DFT results

LaRu$_{2}$ (110)/Si (110) interface, lattice match 2
functional: r2SCAN+rVV10
shortest distance across: 2.29 Å
interface dipole: -1.88 eV

SrF$_{2}$ (110)/AgInS$_{2}$ (110) interface
functional: r2SCAN+rVV10
work of separation: 0.734 J/m²
shortest distance across: 2.13 Å
interface dipole: -1.80 eV

a-SiO$_{2}$/a-HfO$_{2}$ (Tl oxide layer)
functional: DFT (r2SCAN)
remark: a learned potential made the glass
added thickness: 2.68 Å
energy per cation from its crystalline oxide: -0.694 eV

Rh (100)/Ba$_{2}$SnO$_{4}$ (001) interface
functional: r2SCAN+rVV10
shortest distance across: 2.04 Å
interface dipole: 2.96 eV

Al$_{0.1875}$Ga$_{0.8125}$N/In$_{0.3125}$Al$_{0.1875}$Ga$_{0.5}$N heterostructure, coherently strained to (10−10)-oriented GaN
functional: HSE06+SOC
electron barrier from the first layer into the second: -0.735 eV
calculated first layer's gap: 3.50 eV
calculated second layer's gap: 2.47 eV

Ni$_{2}$In$_{3}$ (0001)/InAs (111)A interface
functional: r2SCAN+rVV10 with HSE06 band edges
remark: this method failed a lab check: a barrier's change between two metals on one substrate
electron barrier: -0.0472 eV
hole barrier: 0.338 eV

HfRhZn in Cmcm
functional: DFT (r2SCAN)
density: 11.66 g/cm³
energy above competing phases: -36 meV/atom
cohesive energy: 5.17 eV/atom
states at Fermi level: 0.42 per eV per atom

Ni2 Pd13 in No. 2
functional: DFT (r2SCAN)
bulk modulus: 181 GPa